First-principles data

Within rev-vdW-DF2//r²SCAN+rVV10, the etch step (*Si)Si(OH)3 + H2O(g) + H2O(g) → *SiH + H2O(g) + Si(OH)4(g) (H2O breaking the last Si-Si back bond, with a second H2O as the proton's relay; once the site has reacted with 2 H2O) on Si(110) with a monolayer of H (one on each outermost Si atom) (1.25 nm² cell) (remark: r2SCAN+rVV10 missed its lab check on barriers; a lower path may exist; in some methods the barrier is that of a needless saddle; may include the relief of strain in an etched pit; the relay never takes the proton) is found to have a reverse barrier (from an intermediate) of 3.47 eV.
The C_O–C_O complex in monoclinic Ga2O3 (charge +1, spin 1/2, on the O site with 3 Ga at a mean 1.91 Å and the O site with 3 Ga at a mean 1.91 Å, about Ci symmetry, nucleus: Ga with 3 O at 1.81 to 1.87 Å and 1 C at 1.97 Å, 1.97 Å from the atom with the most spin, mean of 2 alike) was studied in HSE06, where its quadrupole coupling eQVzz/h of ⁶⁹Ga equals -18.7 MHz, its field-gradient asymmetry η equals 0.60, its net spin on the atom (in its Voronoi cell) equals 0.086 electrons, its net s spin on the atom (in its PAW sphere) equals 0.036 electrons, its net p spin on the atom (in its PAW sphere) equals 0.055 electrons and its net d spin on the atom (in its PAW sphere) equals 0.007 electrons.
Within DLPNO-CCSD(T)/CBS//B3LYP-D4 plus ωB97M-V/SMD solvation, the aqueous cleavage of the Si-C bond of Si(OH)3-CH3 (a cluster model of a low-k organosilicate) by OH⁻ (2 further explicit waters, etchant at 1 mol/L, associative path) (remark: this method missed its lab check; the change with temperature is unreliable; B3LYP-D4 and ωB97M-V disagree, so the saddle may be misplaced) is found to have a log10 of the Eyring rate per bond in s⁻¹ (80 °C, 1 mol/L of etchant) of -5.4.
The reaction 1/2 Br2(g) → Br(surface) on InP (110) surface, bare before adsorption, with 1.4 × 10¹⁴ Br atoms/cm² adsorbed (1.47 nm² cell) was studied in rev-vdW-DF2//r²SCAN+rVV10 (remark: r2SCAN+rVV10 missed its lab check on metals), where its mean reaction energy (from zero up to this coverage) equals -1.34 eV.
Within B3LYP-D4/C-PCM, the third intermediate in the aqueous cleavage of the Si-O bond of Si(OSiH3)2F-OSiH3 (a cluster model of SiO2) by water (3 further explicit waters, in pure water, associative path; at this point: adduct) is found to have a Si-O distance (bond to the leaving group) of 1.652 Å.
Within transition-state theory with Eckart tunneling on CCSD(T)//ωB97X-D3(BJ), the gas-phase abstraction SiH(CH3)3 + Cl → Si(CH3)3 + HCl (remark: this method's rates of abstraction were about tenfold off measurements; in ωB97M-V at 300 °C it's limited by collisions, so only an upper bound; overstated, as the saddle lies below the reactants) is found to have a log10 of the rate constant in cm³ molecule⁻¹ s⁻¹ (100 °C, high-pressure limit) of -9.3, a log10 of the rate constant in cm³ molecule⁻¹ s⁻¹ (200 °C, high-pressure limit) of -9.3, a log10 of the rate constant in cm³ molecule⁻¹ s⁻¹ (300 °C, high-pressure limit) of -9.3 and a log10 of the rate constant in cm³ molecule⁻¹ s⁻¹ (400 °C, high-pressure limit) of -9.2.
The C_i–C_i complex in 4H-SiC (4H polytype, charge +1, Cs symmetry, local vibrational mode: the 3rd highest of 4, shared by the defect's C and C) was studied in RPBE at r²SCAN's lattice, where its harmonic wavenumber equals 1201 cm-1.
a 3-atom Mo nanocluster on the (101) face of α-cristobalite SiO2 carrying 2.4 Me3SiO groups/nm² and 2.4 OH groups/nm² (lowest heaped or upright form) was studied in r²SCAN+rVV10 (remark: may include a change of the surface itself; an atom lies within the surface), where its net Bader charge on the cluster equals 0.40 e.
AlAs (F-43m) with C on 6.25% of the As sites (1.4×10²¹ cm⁻³) (periodic array of neutral dopants, at the undoped r2SCAN lattice, no spin-orbit coupling) was studied in TASK on r²SCAN geometries (remark: not checked against measurements), where its Fermi level below the valence band edge (undoped host with as many holes in rigid bands) equals 0.232 eV and its density of states at the Fermi level (undoped host with as many holes in rigid bands) equals 8.8e+21 per eV per cm³.
Within r²SCAN on r²SCAN+rVV10 geometries, an N atom (bonded to 2 C and Al, and to Mo of the surface; one of 3 alike) of intact adsorbed Al(NMe2)3 on bare Mo(110) (coverage 0.89 per nm²) is found to have a Bader charge of N (ground state) of -1.45 e, a Bader charge of N (with the core hole, counting its charge) of -1.30 e, an adsorbate's gain of Bader electrons with the core hole (which overstates the charge transfer) of 0.66 and a range of the initial-state N 1s shifts over the like atoms (highest less lowest) of 0.13 eV.
A metal with a share of the trapped electrons at an O vacancy (charge 0) in amorphous multicomponent oxide with In, Ga and Zn cations in a mole ratio of 2:1:2 was studied in LAK ΔSCF on r²SCAN geometries (remark: not checked against measurements; a learned potential made the glass; some sites may ionize in a larger cell), where its core-level In 3d binding-energy shift (relative to its element's mean in the defect-free film, mean over the 5 sites where it's bonded to 5 O) equals -0.37 eV.
Within harmonic transition-state theory on optB88-vdW//rev-vdW-DF2, TaI5* + H* → TaI4* + HI* on TaSi2(10-12) (Si termination, precovered with 13.8 H per nm²) (1.53 nm² cell) (remark: the same calculation in rev-vdW-DF2 missed its lab check on clean surfaces' barriers; the surface itself rearranges; the layer rearranges into a higher form than its reference, and a lower one may exist; only an estimate, as no saddle converged; may be too fast, as any rise to the separated fragments isn't counted) is found to have a log10 of the forward rate constant in s⁻¹ (200 °C, per site at unit coverages) of -7.5, a log10 of the forward rate constant in s⁻¹ (300 °C, per site at unit coverages) of -4.0 and a log10 of the forward rate constant in s⁻¹ (400 °C, per site at unit coverages) of -1.5.
Within rev-vdW-DF2, an ordered monolayer of the phosphonic acid C7H9O3P (R-PO(OH)2 → RPO3H* + ½ H2, R = benzyl) on bare Ir(111) surface (4.49 molecules per nm², 2 per cell) (remark: this kind of calculation missed its lab check; such tilts were far too large) is found to have a mean tilt of the tails from the surface normal of 48.5 degrees.
Within LAK on r²SCAN geometries, an O atom (bonded to 1 Ga and 2 Zn; to 1 In, 1 Ga and 2 Zn without the defect; 3.21 Å from the defect) at an O vacancy with one H 3.5 Å away (charge -1; as H on metal; the missing O was bonded to 3 In and 1 Zn; the metals nearest to the vacant site are Zn at 1.5 Å, Zn at 1.7 Å, Zn at 1.8 Å, Zn at 2.4 Å and Zn at 3.2 Å) in amorphous InGaZnO4 (remark: such values missed their lab check; a learned potential made the glass; metals trap two of the electrons, and in HSE06 such forms are almost never as stable as charge +1; includes a lasting rearrangement of the glass) is found to have a quadrupole coupling C_Q of ¹⁷O of -3.83 MHz.
gaseous Zr(tBu)Cl3 (name: (tert-butyl)trichlorozirconium) was studied in G0W0@ωB97X-D3(BJ)//ωB97X-D3(BJ) (remark: not checked against measurements), where its binding energy of occupied level 13 (counted from the highest, with levels of like energy grouped) equals 24.3 eV, its binding energy of occupied level 14 (counted from the highest, with levels of like energy grouped) equals 24.7 eV, its binding energy of occupied level 15 (counted from the highest, with levels of like energy grouped) equals 25.4 eV and its binding energy of occupied level 16 (counted from the highest, with levels of like energy grouped) equals 38.0 eV.
An O atom (neighbours Zn at 1.92 Å (which has 3 O), Zn at 1.98 Å (4 O), In at 2.15 Å (6 O); 2.23 Å from the defect) at an O vacancy with one H 3.9 Å away (charge -1; as H on metal; the missing O was bonded to 1 In and 3 Zn; the metals nearest to the vacant site are Zn at 1.5 Å, Zn at 1.7 Å, Zn at 1.8 Å, Zn at 2.6 Å and Zn at 2.9 Å) in amorphous InZnO_x (In/Zn = 1/3) was studied in r²SCAN ΔSCF (remark: not checked against measurements; a learned potential made the glass; metals trap two of the electrons, and in HSE06 such forms are almost never as stable as charge +1; without the cell's charged background, about 0.2 eV higher per unit of positive charge), where its core-level O 1s binding-energy shift (relative to its element's mean in the defect-free film) equals -0.71 eV.
Within RPBE ΔSCF on r²SCAN+rVV10 geometries, a Ru atom (bonded to 6 C, and to 4 Rh of the surface) of intact adsorbed RuCp2 on clean Rh(111) surface (coverage 1.01 per nm²) (remark: not checked against measurements; partly dissociated, with a bond stretched by over 18%; at best metastable, as a reacted form is lower; less sure for a transition metal in a compound) is found to have a core-level Ru 3d5/2 binding-energy shift (relative to Ru bonded to 10 C in gaseous RuCp2, after adding the adsorbate-free surface's work function) of -0.94 eV.
interstitial H near the SiO2/4H-SiC interfaces on both polar faces (model 3) (2.0 Å into the amorphous SiO2 from interface 2, the C face, (000-1), of 4H-SiC against SiO2, bonded to 1 C at charge +1, bonded to 1 C at charge -1) was studied in HSE06 (remark: one site in one model; a metastable level; includes a wider rearrangement of the stack; its rebonding leaves an atom further out short of a bond; the H stays a proton, with its electrons on the stack's own atoms; its depth differs with its charge; this method missed its lab check), where its transition level above valence band of 4H-SiC (+1/0) equals 1.58 eV, its transition level below conduction band of 4H-SiC (+1/0) equals 1.55 eV, its transition level above valence band of amorphous SiO2 (+1/0) equals 4.16 eV, its transition level below conduction band of amorphous SiO2 (+1/0) equals 3.31 eV, its transition level above valence band of 4H-SiC (0/-1) equals 0.42 eV and its transition level below conduction band of 4H-SiC (0/-1) equals 2.72 eV.
Within G0W0@ωB97X-D3(BJ)//ωB97X-D3(BJ), gaseous PtCl4 (name: platinum tetrachloride) (remark: not checked against measurements) is found to have a binding energy of occupied level 1 (counted from the highest, with levels of like energy grouped) of 10.8 eV, a binding energy of occupied level 2 (counted from the highest, with levels of like energy grouped) of 10.9 eV, a binding energy of occupied level 3 (counted from the highest, with levels of like energy grouped) of 11.2 eV, a binding energy of occupied level 4 (counted from the highest, with levels of like energy grouped) of 11.3 eV, a binding energy of occupied level 5 (counted from the highest, with levels of like energy grouped) of 11.9 eV and a binding energy of occupied level 6 (counted from the highest, with levels of like energy grouped) of 12.0 eV.
Within DD-r²SCAN, the Cl_O–Y_Zr complex in monoclinic ZrO2 in P21/c, #14 (in its lowest form at each charge) (remark: the supercell may bias an open shell's anisotropy; unreliable, as a carrier is only weakly bound; not checked against measurements) is found to have a lowest principal value of the elastic dipole (positive if it expands the crystal) (charge -1, Fermi level at the valence band top) of 6.9 eV, a middle principal value of the elastic dipole (positive if it expands the crystal) (charge -1, Fermi level at the valence band top) of 17.5 eV and a highest principal value of the elastic dipole (positive if it expands the crystal) (charge -1, Fermi level at the valence band top) of 28.4 eV.
Within RPBE on rescaled r²SCAN geometries, He bound to the Al vacancy in TiAlN2 in I41/amd, #141 (He next to 6 N and 4 Al, one Ti atom moved from its own site to a site of Al, including the vacancy's formation, He taken from He gas, removed Al referred to the pure element) (remark: not checked against measurements) is found to have a solution energy (without zero-point energy) of 2.17 eV and a solution energy (with zero-point energy from r2SCAN) of 2.28 eV.
One impact of a neutral 25 eV N atom on monoclinic-phase HfO2(-111) without adsorbates (incident along the normal, on a line that passes 0.80 Å from O 1.2 Å below the top and 1.59 Å from Hf 1.2 Å below the top, slab at 0 K, depths below the host's highest atom, negative above it) was studied in r²SCAN molecular dynamics (remark: one trajectory, not a mean), where its depth of the projectile (at 18.6 fs) equals 0.66 Å, its depth of the projectile (at 23.1 fs) equals 1.16 Å, its depth of the projectile (at 64.1 fs) equals 2.05 Å, its depth of the projectile (at 130.4 fs) equals -0.17 Å, its depth of the projectile (at 230.6 fs) equals -0.53 Å and its depth of the projectile (at 373.3 fs) equals 0.01 Å.
An In atom (bonded to 6 O; to 7 O without the defect; 2.39 Å from the defect) at an O vacancy (charge +2; the missing O was bonded to 2 In and 1 Ga; nearest metals Ga at 2.1 Å, In at 2.4 Å, In at 2.4 Å, Zn at 2.9 Å and In at 3.5 Å) in amorphous multicomponent oxide with In, Ga and Zn cations in a mole ratio of 10:1:1 was studied in LAK on r²SCAN geometries (remark: such values missed their lab check, which had only other elements; a learned potential made the glass; the sign means little, as η is near 1), where its quadrupole coupling C_Q of ¹¹⁵In equals -206 MHz.
An Au_Ti center in tetragonal SrTiO3 in I4/mcm, #140 (charge 0, spin 1/2, about C1 symmetry, nucleus: O with 1 Ti at 1.87 Å, 1 Au at 2.14 Å and 3 Sr at 2.54 to 2.89 Å, 2.14 Å from the atom with the most spin) was studied in HSE06 (remark: this charge is never the stable one; some of the distortion may be the host's own), where its isotropic ¹⁷O hyperfine coupling a equals -116 MHz, its axial ¹⁷O hyperfine coupling b (A∥ = a + 2b) equals -33.1 MHz, its quadrupole coupling eQVzz/h of ¹⁷O equals -5.45 MHz, its field-gradient asymmetry η equals 0.05, its net spin on the atom (in its Voronoi cell) equals 0.203 electrons and its net s spin on the atom (in its PAW sphere) equals 0.015 electrons.